{"formula": "NbCl₅ adsorbed on Ru(0001) precovered with 1 ML H in fcc hollows", "case": "adsorbed without dissociation, 0.99/nm²", "xc": "r2SCAN+rVV10", "net Bader charge on the adsorbate [e]": -0.12, "work function change on adsorption [eV]": -0.04}
{"formula": "SiH₂ on Mo(111)", "xc": "rev-vdW-DF2", "net Bader charge on the adsorbate [e]": -0.64, "work function change on adsorption (one adsorbate per 1.2 nm²) [eV]": 0.10, "highest harmonic wavenumber of the adsorbate [cm-1]": 1311}